When tetragonal VIr is calculated with PBEsol, the D_calc is 15.01 g/cm^3, the avg. NN distance rNN is 2.647 Å, the cell parameter a is 2.718 Å, the length of lattice vector c is 3.640 Å and the average distance from the Ir site to its 12 nearest neighbors is 2.671 Å. In the lab, it shows a = 2.74, c = 3.68 Å (tetragonally distorted CsCl type).
We ran r²SCAN on Au6InGe (space group Pmmm) and found that its D_calc is 15.38 g/cm^3 and its avg. NN distance rNN is 2.802 Å.
When orthorhombic GaB₂N₂Sb (space group Fmm2) is calculated with r2SCAN+rVV10, the D_calc is 4.851 g/cm^3, the avg. NN distance rNN is 1.698 Å, the cell parameter a is 6.210 Å, the lattice parameter b is 10.57 Å, the length of lattice vector c is 5.028 Å and the average distance from the Sb site to its 3 nearest neighbors is 2.406 Å.
We ran r2SCAN+rVV10 on monoclinic WOCl₃ (space group C2/m) and found that its D_calc is 4.707 g/cm^3, its avg. NN distance rNN is 2.156 Å, its cell parameter a is 12.17 Å, its lattice parameter b is 3.768 Å, its length of lattice vector c is 10.61 Å and its angle β between the conventional lattice vectors a and c is 117.3 °.
We ran HSE06 on cubic ZnGa₂Se₄ (space group Fd3̄m) (uniaxial strain ε = -3% along [110]) and found that its D_calc is 5.699 g/cm^3, its avg. NN distance rNN is 2.494 Å, its minimum first-shell coordination distance d_min of Ga is 2.551 Å, its longest Ga–neighbour distance in the first coordination sphere is 2.629 Å and its strain averaged over the two transverse directions is 0.961 %. Experiment gives unstrained ZnGa2Se4 (defect chalcopyrite, I-4) a density of 5.21 g/cm³ (structure type marked uncertain).
We ran PBEsol on tetragonal LaPtAuPb₂ (space group P4/nmm) and found that its D_calc is 12.80 g/cm^3, its avg. NN distance rNN is 2.859 Å, its cell parameter a is 4.668 Å, its length of lattice vector c is 11.26 Å and its avg. 1NN shell distance (Pb site) is 2.759 Å.
When rhombohedral AuBiS₂ (space group R3̄m) is calculated with PBEsol, the D_calc is 9.367 g/cm^3, the avg. NN distance rNN is 2.718 Å, the cell parameter a is 4.004 Å, the length of lattice vector c is 18.00 Å and the average distance from the Au site to its 6 nearest neighbors is 2.678 Å.
We ran r²SCAN on RuCu11 (space group C2/m) and found that its D_calc is 9.478 g/cm^3, its avg. NN distance rNN is 2.513 Å, its cell parameter a is 8.502 Å, its lattice parameter b is 7.737 Å, its length of lattice vector c is 4.353 Å and its angle β between the conventional lattice vectors a and c is 101.8 °.
When Ga4N2PAs (space group P3m1) (P3m1 order with 20% unlike pairs) is calculated with r²SCAN, the D_calc is 5.313 g/cm^3, the avg. NN distance rNN is 2.100 Å, the cell parameter a is 3.560 Å and the length of lattice vector c is 23.50 Å.
When tetragonal Mn₄Pd₃Ni (space group I4/mmm) is calculated with PBEsol, the D_calc is 8.983 g/cm^3, the avg. NN distance rNN is 2.611 Å, the cell parameter a is 4.079 Å, the length of lattice vector c is 13.28 Å and the average distance from the Pd site to its 8 nearest neighbors is 2.642 Å.
When orthorhombic CaZnSn₄ (space group Immm) is calculated with r²SCAN, the D_calc is 6.142 g/cm^3, the avg. NN distance rNN is 3.007 Å, the cell parameter a is 4.256 Å, the lattice parameter b is 6.924 Å, the length of lattice vector c is 10.65 Å and the average distance from the Zn site to its 10 nearest neighbors is 3.141 Å.
We ran PBEsol on monoclinic AgSeO₃ (space group P2₁/m) and found that its D_calc is 6.430 g/cm^3, its avg. NN distance rNN is 1.891 Å, its cell parameter a is 5.199 Å, its lattice parameter b is 7.061 Å, its length of lattice vector c is 6.746 Å and its angle β between the conventional lattice vectors a and c is 101.6 °.
When cubic Hg₇Al (space group Fm3̄m) is calculated with r²SCAN, the D_calc is 11.98 g/cm^3, the avg. NN distance rNN is 3.273 Å, the cell parameter a is 9.259 Å and the average distance from the Hg site to its 12 nearest neighbors is 3.273 Å.
When trigonal CdHfN₂ (space group P3m1) is calculated with HSE06, the D_calc is 9.727 g/cm^3, the avg. NN distance rNN is 2.178 Å, the cell parameter a is 3.313 Å, the length of lattice vector c is 5.726 Å and the average distance from the Cd site to its 4 nearest neighbors is 2.292 Å.
We ran r²SCAN on Ga4NPAs2 (space group P-4m2) and found that its D_calc is 5.218 g/cm^3, its avg. NN distance rNN is 2.270 Å, its cell parameter a is 3.780 Å, its length of lattice vector c is 10.55 Å and its avg. 1NN shell distance (Ga site) is 2.284 Å.
We ran r²SCAN on hexagonal LuGa₂ (space group P6/mmm) and found that its D_calc is 9.264 g/cm^3, its avg. NN distance rNN is 2.671 Å, its cell parameter a is 4.305 Å, its length of lattice vector c is 3.511 Å and its average distance from the Ga site to its 3 nearest neighbors is 2.485 Å.
We ran r²SCAN on tetragonal CuAlTe₂ (space group P4₂/m) and found that its D_calc is 4.425 g/cm^3, its avg. NN distance rNN is 2.496 Å, its cell parameter a is 6.279 Å, its length of lattice vector c is 6.580 Å and its average distance from the Te site to its 3 nearest neighbors is 2.584 Å. Experiment gives CuAlTe2 (chalcopyrite, I-42d) a density of 5.5 g/cm³.
We ran r²SCAN on Pb4N2HBr (space group R-3m) and found that its D_calc is 9.404 g/cm^3, its avg. NN distance rNN is 2.667 Å, its cell parameter a is 3.751 Å, its length of lattice vector c is 40.76 Å and its avg. 1NN shell distance (Pb site) is 2.605 Å.
When Cu2HgSiTe3S (space group Pc) is calculated with HSE06, the D_calc is 6.139 g/cm^3, the avg. NN distance rNN is 2.408 Å, the cell parameter a is 6.905 Å, the lattice parameter b is 7.143 Å, the length of lattice vector c is 10.84 Å and the angle β between the conventional lattice vectors a and c is 128.8 °.
When hexagonal AuNiS₂ (space group P6₃/mmc) is calculated with r²SCAN, the D_calc is 7.676 g/cm^3, the avg. NN distance rNN is 2.288 Å, the cell parameter a is 3.388 Å, the length of lattice vector c is 13.92 Å and the minimum nearest-neighbour distance for Au is 2.298 Å.
We ran r²SCAN on MgIn2SiN4 (space group I-42m) and found that its D_calc is 5.420 g/cm^3, its avg. NN distance rNN is 1.905 Å, its cell parameter a is 4.786 Å, its length of lattice vector c is 9.045 Å and its average distance from the In site to its 4 nearest neighbors is 2.146 Å.
When trigonal BaNiO₂ (space group P3₁21) is calculated with HSE06, the D_calc is 5.710 g/cm^3, the avg. NN distance rNN is 2.113 Å, the cell parameter a is 5.819 Å, the length of lattice vector c is 6.782 Å and the average distance from the Ni site to its 4 nearest neighbors is 1.960 Å.
When orthorhombic Ir₃Ni₄ (space group Imm2) is calculated with r²SCAN, the D_calc is 15.62 g/cm^3, the avg. NN distance rNN is 2.502 Å, the cell parameter a is 2.641 Å, the lattice parameter b is 3.632 Å, the length of lattice vector c is 17.98 Å and the average distance from the Ni site to its 12 nearest neighbors is 2.580 Å.
We ran r²SCAN on tetragonal Ba₂MgHgAs₄ (space group I4̄m2) and found that its D_calc is 6.148 g/cm^3, its avg. NN distance rNN is 2.956 Å, its cell parameter a is 4.248 Å, its length of lattice vector c is 23.93 Å and its average distance from the Hg site to its 8 nearest neighbors is 2.866 Å.
We ran r²SCAN on tetragonal YSi₂ and found that its D_calc is 4.186 g/cm^3, its avg. NN distance rNN is 2.582 Å, its cell parameter a is 3.977 Å, its length of lattice vector c is 14.55 Å and its average distance from the Y site to its 12 nearest neighbors is 3.087 Å. When it is measured, the density is 4.39 g/cm³ (tetragonal, theoretical density) and a = 4.04, c = 13.42 Å (alpha-ThSi2 type).
We ran r²SCAN on tetragonal VGe₂ (space group I4/mmm) and found that its D_calc is 7.502 g/cm^3, its avg. NN distance rNN is 2.637 Å, its cell parameter a is 3.260 Å, its length of lattice vector c is 8.175 Å and its average distance from the V site to its 10 nearest neighbors is 2.677 Å.
When PbZn2Se2Te (space group Immm) is calculated with r²SCAN, the D_calc is 7.009 g/cm^3, the avg. NN distance rNN is 2.669 Å, the cell parameter a is 3.917 Å, the lattice parameter b is 6.248 Å, the length of lattice vector c is 12.07 Å and the average distance from the Zn site to its 6 nearest neighbors is 2.854 Å.
We ran r²SCAN on monoclinic AgPb₂As₃ (space group Cc) and found that its D_calc is 6.939 g/cm^3, its avg. NN distance rNN is 2.612 Å, its cell parameter a is 7.582 Å, its lattice parameter b is 13.18 Å, its length of lattice vector c is 7.601 Å and its angle β between the conventional lattice vectors a and c is 109.7 °.
When rhombohedral Al₅Ga₃N₄As₄ (space group R3m) is calculated with r²SCAN, the D_calc is 4.483 g/cm^3, the avg. NN distance rNN is 2.085 Å, the cell parameter a is 3.552 Å, the length of lattice vector c is 71.19 Å and the avg. 1NN shell distance (Al site) is 2.125 Å.
When tetragonal Sc₄SbTe₄ (space group I4/m) is calculated with r²SCAN, the D_calc is 5.332 g/cm^3, the avg. NN distance rNN is 2.875 Å, the cell parameter a is 9.238 Å, the length of lattice vector c is 5.926 Å and the average distance from the Sb site to its 4 nearest neighbors is 2.828 Å.
When trigonal Sn₅C₃Ge₂ (space group P3m1) is calculated with r²SCAN, the D_calc is 6.217 g/cm^3, the avg. NN distance rNN is 2.289 Å, the cell parameter a is 3.837 Å and the length of lattice vector c is 16.23 Å.
When CoAg2Al2 (space group R3m) (spins alternating (11-20) planes) is calculated with PBEsol, the D_calc is 7.433 g/cm^3 and the avg. NN distance rNN is 2.602 Å.